First-principles data

formula & space group & method & result \\
\hline
Y2Rh6C & Fm-3m & r²SCAN & mean Bader charge on yttrium atoms 1.69 e; mean Bader charge on rhodium atoms -0.45 e; mean Bader charge on carbon atoms -0.69 e \\
rubidium sodium titanium fluoride RbNaTiF$_{6}$ & P312 & HSE & computed E$_{g}$ 7.32 eV \\
calcium aluminum germanide CaAlGe & P6$_{3}$/mmc & r²SCAN & ε$_{1}$ at 633 nm 11; imaginary relative permittivity (2nk) at 633 nm 18 \\
indium gallium fluoride InGa$_{2}$F$_{9}$ & P321 & r²SCAN & m$_{h}$ (∥ ab) 8.1 m_0; c-axis hole effective mass 5.9 m_0 \\
barium palladium hafnium oxide Ba$_{2}$PdHfO$_{6}$ & Fm$\bar{3}$m & r²SCAN & cell volume per atom 13.6 Å^3/atom \\
C$_{14}$H$_{10}$N$_{4}$O$_{3}$ & P$\bar{1}$ & r²SCAN with spin–orbit coupling & spin splitting of the valence band 0.00 meV; spin-splitting coefficient α$_{VB}$ 0.00 eV Å; CB spin splitting 0.00 meV; conduction-band spin-splitting constant α 0.00 eV Å \\
Ti-V-Mn-Fe compound TiVMnFe & P4mm & r²SCAN & interband imaginary permittivity ε″ at 0.5 eV 51; interband imaginary permittivity ε″ at 0.75 eV 46; interband imaginary permittivity ε″ at 1 eV 31; interband imaginary permittivity ε″ at 1.25 eV 26; interband imaginary permittivity ε″ at 1.5 eV 23; interband imaginary permittivity ε″ at 2 eV 18 \\
NpSiH & Cmcm & r²SCAN & magnitude of m$_{s}$(Np) with SOC 3.00 μB; total spin magnetic moment with spin-orbit coupling 3.78 μB per formula unit \\
UMnAsN & P4/nmm & r²SCAN & V$_{zz}$(Mn) 1.85 ×10²¹ V/m²; η$_{Q}$(Mn) 0.46; absolute value of eQV_zz/h at the manganese nucleus 14.7 MHz; highest NQR transition frequency for Mn 4.26 MHz; V$_{zz}$(As) -1.16 ×10²¹ V/m²; η$_{Q}$(As) 0.06 \\
Li2PtAl2 & R-3m & r²SCAN & bulk resistivity times mean free path along the axis where the product is largest 16.8 ×10⁻¹⁶ Ω m² \\
Rb2Rh2USe6 & No. 12 & r²SCAN+rVV10 & electron band mass 1.40 m_0 \\
aluminum silicide Al$_{12}$Si & Im$\bar{3}$ & r²SCAN & nearest-neighbour bond length d(Al–Si) 2.72 Å \\
Nb3AlB4 & Pmmm & r²SCAN & mean Nb Bader volume 13.2 Å3; mean Al Bader volume 11.0 Å3; mean B Bader volume 9.3 Å3 \\
Rb2In2Sb2O & C2/m & r²SCAN+rVV10 & formation enthalpy -0.85 eV/atom \\
C$_{14}$H$_{11}$O$_{4}$Rb & C2/c & HSE & computed minimum direct band gap 4.61 eV; computed E$_{g}$ (with SOC) 4.61 eV \\
Cs2RbUCl6 & Pmmn & r²SCAN+U & E_above_hull 29 meV per atom; volumetric mass density 3.24 g/cm^3 \\